{"compound": "elementary step *SiI3OC(CH3)(CHC(CH3)(O)) → *SiI2OC(CH3)(CHC(CH3)(O)) + *I on the Si termination of PtSi(011) (cell axes b < a < c)", "method": "RPBE//rev-vdW-DF2", "remark": "the barrier may be too low, as DFT didn't follow the whole path", "E_a,app (from the gas-phase reactant) [eV]": -0.82}
{"compound": "AlHF2(ads) → AlHF(ads) + F(ads) on the Ru(0001) surface", "method": "harmonic transition-state theory on optB88-vdW//rev-vdW-DF2", "remark": "the same calculation in rev-vdW-DF2 missed its lab check on barriers", "lg(k_fwd/s⁻¹) at 200 °C": 2.4, "lg(k_fwd/s⁻¹) at 300 °C": 4.3, "lg(k_fwd/s⁻¹) at 400 °C": 5.6, "log10 of the reverse rate constant in s⁻¹ at 300 °C, per site at unit coverages": 11.5, "log10 of the reactive sticking coefficient at 300 °C": 0.0}
{"compound": "gaseous TaS", "system": "name: tantalum monosulfide", "method": "binary-encounter-Bethe (BEB) theory on Hartree-Fock orbitals with an ωB97M-V threshold", "remark": "not checked against measurements; Hartree-Fock's electronic state may differ from DFT's; a ground state's spin is unsure", "rate coefficient for ionization by electron impact (Maxwell–Boltzmann distribution, k_BT_e = 2 eV) [m³/s]": 8.9e-16, "rate coefficient for ionization by electron impact (Maxwell–Boltzmann distribution, k_BT_e = 3 eV) [m³/s]": 5.2e-15, "rate coefficient for ionization by electron impact (Maxwell–Boltzmann distribution, k_BT_e = 5 eV) [m³/s]": 2.5e-14, "rate coefficient for ionization by electron impact (Maxwell–Boltzmann distribution, k_BT_e = 10 eV) [m³/s]": 9.5e-14}
{"compound": "a-GaZnO (Ga:Zn = 1:1)", "system": "Zn atom (neighbours O at 1.96, 2.04 and 2.35 Å; H at 1.60 Å; nearest metal Ga at 2.64 Å; 1.6 Å from the defect) at an O vacancy holding one H (charge -1; as H on metal; the missing O was bonded to 1 Ga and 3 Zn; nearest metals Ga at 1.5 Å, Zn at 1.7 Å, Zn at 1.8 Å, Zn at 2.0 Å and Ga at 3.3 Å)", "method": "LAK ΔSCF on r2SCAN geometries", "remark": "not checked against measurements; a learned potential made the glass; metals trap two of the electrons, and in HSE06 such forms are almost never as stable as charge +1; without the cell's charged background, about 0.2 eV higher per unit of positive charge", "Zn 2p chemical shift in binding energy, referenced to the average of all Zn sites in the defect-free film [eV]": 0.56}
{"compound": "Cu", "space_group": "Fm-3m", "system": "O migration by the interstitial mechanism, under 1 bar of O2, as if the solution stayed dilute and no compound formed", "method": "r2SCAN+rVV10 + harmonic transition-state theory on rescaled r2SCAN geometries and vibrations", "remark": "the same calculation in r2SCAN missed its lab check on diffusivities", "base-10 logarithm of the permeability in atoms per meter per second at 100 °C": 8.6, "base-10 logarithm of the permeability in atoms per meter per second at 400 °C": 12.8, "base-10 logarithm of the permeability in atoms per meter per second at 800 °C": 14.8}
{"compound": "In-Ga-Zn oxide (amorphous, 1:1:2 metal atomic ratio)", "system": "O atom (neighbours Zn at 1.94 Å (which has 4 O), Zn at 1.97 Å (4 O), Zn at 1.99 Å (4 O), In at 2.25 Å (6 O)), melt-quench model no. 3, without defects", "method": "LAK ΔSCF on r2SCAN geometries", "remark": "not checked against measurements; a learned potential made the glass", "O 1s chemical shift in binding energy, referenced to the average of all O sites in the defect-free film [eV]": -0.02}
{"compound": "ferroelectric orthorhombic (Pca2_1) Hf0.5Zr0.5O2 with 3.12% uncompensated oxygen vacancies (per O site)", "system": "single-domain (111) epitaxial film at 0% in-plane biaxial strain, single Hf16Zr16O62 SQS, 1 ∥ long axis, 3 ∥ polarization defined relative to the fluorite phase", "method": "LDA", "remark": "not checked against measurements", "elastic stiffness coefficient c11 (Voigt notation) [GPa]": 405, "elastic stiffness coefficient c22 (Voigt notation) [GPa]": 387, "elastic stiffness coefficient c33 (Voigt notation) [GPa]": 342, "elastic stiffness coefficient c23 (Voigt notation) [GPa]": 128, "elastic stiffness coefficient c13 (Voigt notation) [GPa]": 128, "elastic stiffness coefficient c12 (Voigt notation) [GPa]": 170}
{"compound": "gaseous GaH2I", "system": "name: dihydridoiodogallium", "method": "ωB97M-V//ωB97X-D3(BJ)", "remark": "not checked against measurements; probably a little low, as the bonds to iodine come out too short", "vertical electron affinity EA_v [eV]": 0.35, "anion vertical electron detachment energy (VEDE) [eV]": 1.85}
{"compound": "an interstitial O2 molecule in amorphous In-Ga oxide (In:Ga = 2:1)", "system": "mean over sites beside voids", "method": "DD-PBE0", "remark": "a learned potential made the glass; not checked against measurements, and a related check on crystals missed", "(0/2−) defect level below the bottom of the conduction band [eV]": 0.95, "(0/1−) defect level below the bottom of the conduction band [eV]": 1.16, "(1−/2−) defect level below the bottom of the conduction band [eV]": 0.74}
{"compound": "polar orthorhombic Hf0.5Zr0.5O2 (space group 29) with cation-site La at 6.25% and compensating O vacancies on 1.56% of the O sublattice", "system": "(001) film with ε_xx = ε_yy = -3% in the film plane, one Hf15Zr15La2O63 SQS supercell, homogeneous reversal, former spacer layers carrying the polarization afterwards and former polar layers acting as spacers", "method": "LDA", "remark": "not checked against measurements", "ferroelectric switching barrier [meV per formula unit]": 55.5, "energy of the switched state relative to the initial state, with the dopant sites unchanged [meV per formula unit]": 47.6, "spontaneous polarisation along c, taken as half the switched charge [μC/cm2]": 59.0}
{"compound": "alpha-trisilicon tetranitride", "system": "interstitial aluminum (Al(i)), optimal growth conditions for doping, Al at -1.03 eV on a chemical-potential scale where the pure element is 0", "method": "r2SCAN with HSE06 band edges", "remark": "a lower state may be missing; an unsure finite-size correction; not checked against measurements", "charge-state +3 formation energy (E_F at the VB maximum) [eV]": -2.44, "charge-state -4 formation energy (E_F at the VB maximum) [eV]": 25.79}
{"compound": "amorphous form of InGaZnO4", "system": "O atom (bonded to 1 In, 1 Ga and 1 Zn; 3.19 Å from the defect) at an O vacancy holding one H (charge -1; as H on metal; the missing O was bonded to 2 In and 2 Zn; nearest metals In at 2.0 Å, Zn at 2.0 Å, In at 2.5 Å, Zn at 2.8 Å and Ga at 3.6 Å)", "method": "LAK on r2SCAN geometries", "remark": "such values missed their lab check; a learned potential made the glass; it may ionize in a larger cell; metals trap two of the electrons, and in HSE06 such forms are almost never as stable as charge +1", "¹⁷O NMR quadrupolar coupling parameter C_Q [MHz]": 4.61}
{"compound": "Ruddlesden-Popper phase Ca3Hf2O7", "system": "unstressed polar Cmc2₁ phase, ideal Ruddlesden-Popper axes with a ≤ b", "method": "r2SCAN+rVV10", "remark": "not checked against measurements", "average M–X–M angle between connected octahedra [degrees]": 146.9, "greatest deviation of any interaxial angle from 90° [degrees]": 1.6}
{"compound": "near-interface H interstitial in the m-HfO2(001)/a-SiO2 stack", "system": "at a depth of 2.3 Å from interface 2 in m-HfO2, coordination 1 O at q = +1, 2 Hf at q = -1", "method": "HISS", "remark": "one site in one model; a metastable level in HSE06; its depth differs with its charge; the same calculation in HSE06 missed its lab check", "Fermi level above the monoclinic HfO2 VBM at which charge states 0 and -1 have equal formation energy [eV]": 2.80}
{"compound": "In-Ga-Zn oxide (amorphous, 5:1:3 metal atomic ratio)", "system": "O vacancy (charge +1; the missing O was bonded to 2 In, 1 Ga and 1 Zn; nearest metals In at 2.1 Å, Zn at 2.3 Å, In at 2.6 Å, In at 3.2 Å and Ga at 3.2 Å)", "method": "HSE06 on r2SCAN geometries", "remark": "not checked against measurements; a learned potential made the glass; it may ionize in a larger cell; this form is never the stable one in HSE06", "standard deviation of the full EPR spectrum due to In, Ga and H hyperfine splittings [mT]": 455.2, "overall ESR hyperfine broadening from In, Ga and H nuclei (standard deviation σ, single dominant nucleus excluded) [mT]": 23.2, "effective fraction of the ~170-atom cell over which the spin is delocalised (participation ratio)": 0.034}
{"compound": "aqueous H2O2/F⁻ oxidation of the Si-Ge bond in a SiH2(GeH3)-GeH3 cluster representing SiGe", "system": "+3 explicit H2O, [preassociated etchant] = 1 M, stepwise oxidation", "method": "ωB97M-V/SMD//B3LYP-D4", "remark": "this method missed its lab check", "G(reactant complex) − G(separated reactants) at 25 °C [kJ mol⁻¹]": 22.5, "ΔG at 25 °C from the separated reactants to the first transition state (Si–O bond formation with hydrogen transfer) [kJ mol⁻¹]": 72.0, "ΔG(separated reactants → intermediate adduct) at 25 °C [kJ mol⁻¹]": 70.2, "relative free energy ΔG of transition state 2 (H transfer accompanying Ge–O formation and rupture of Si–Ge and O–O) at 25 °C with the separated reactants taken as zero [kJ mol⁻¹]": 107.4, "Gibbs free energy change from the separated reactants to the product complex at 25 °C [kJ mol⁻¹]": -404.8}